formula  space group  case  theory  remark  result
α-alumina  R3̄c, No. 167  Ga at the Al position complexed with C at the O position, charge 0, spin 1, about C1 symmetry, nucleus: Al with 5 O at 1.85 to 1.99 Å and 1 C at 1.94 Å, 1.94 Å from the atom with the most spin  DD-PBE0 on HSE06 geometries  -  quadrupole coupling eQVzz/h of ²⁷Al -9.40 MHz; net spin on the atom (in its Voronoi cell) 0.037 electrons
indium gallium oxide (amorphous, 2 In per 1 Ga)  -  In atom (neighbours O at 2.06, 2.11, 2.17 and 2.24 Å; H at 1.88 Å; nearest metal Ga at 3.22 Å; 1.88 Å from the defect) at an O vacancy holding two H (charge 0; as two H on metals; the missing O was bonded to 4 In; nearest metals In at 2.2 Å, In at 2.2 Å, In at 2.3 Å, In at 2.4 Å and Ga at 3.7 Å)  r2SCAN  such values missed their lab check, which had only other elements; a learned potential made the glass  quadrupole coupling C_Q of ¹¹⁵In 144 MHz; field-gradient asymmetry η 0.55
In-Ga-Zn oxide (amorphous, 3:2:1 metal atomic ratio)  -  Ga atom (bonded to 5 O; 2.49 Å from the defect) at interstitial H (charge +1; as a hydroxyl; nearest metals Ga at 2.5 Å, In at 2.6 Å, In at 2.8 Å, In at 3.1 Å and In at 3.3 Å)  HSE06 on r2SCAN geometries  such values missed their lab check; a learned potential made the glass  quadrupole coupling C_Q of ⁷¹Ga -14.5 MHz
indium zinc oxide (amorphous, 2 In per 1 Zn)  -  O atom (bonded to 1 In and 3 Zn; 3.74 Å from the defect) at an O vacancy (charge +2; the missing O was bonded to 1 In and 3 Zn; nearest metals Zn at 1.8 Å, Zn at 2.0 Å, In at 2.7 Å, Zn at 2.7 Å and In at 3.3 Å)  r2SCAN  such values missed their lab check; a learned potential made the glass  quadrupole coupling C_Q of ¹⁷O -2.61 MHz; field-gradient asymmetry η 0.37
bixbyite indium oxide  -  Ir at the In position, on the In site with 6 O neighbours at a mean 2.18 Å, net spin 1 μB at charge +1 and 0 μB at charge 0  HSE06  the carrier changes its orbital on the way; such barriers missed their lab check, and real ones can be far lower  classical capture barrier from the configuration-coordinate curves (electron capture at charge +1) 0.02 eV; Marcus capture barrier (electron capture at charge +1) 0.02 eV
antipolar Pbca phase of HfO₂ with Al and W substituted on 6.25% and 3.12% of the cation sites, respectively  -  stress-free, one quasi-random Hf29Al2WO64 cell  r2SCAN+rVV10  -  effective coordination number of O 3.4; mean bond length of O 2.109 Å
bare Ir(111) surface  -  band of the rock of CH2 bonded to C and Ir (mixed with the rock of CH3 bonded to C; one mode per cell) at the reacting site before the step ZnEt* → Zn* + Et* (earlier: ZnEt2 dissociates at its bond to Et), 1.0 nm² cell  rev-vdW-DF2  such values missed their lab check in r2SCAN+rVV10  harmonic wavenumber 647 cm-1
Al(C₂H₅)₂Cl(ads) on RuAl(110) with Al/Ru termination  -  -  RPBE//rev-vdW-DF2  the same calculation in rev-vdW-DF2 missed its lab check on binding energies; some starts fell apart, so it may be short-lived  harmonic free energy of adsorption at 10 Pa (200 °C) 0.69 eV; harmonic free energy of adsorption at 10 Pa (300 °C) 0.99 eV; harmonic free energy of adsorption at 10 Pa (400 °C) 1.29 eV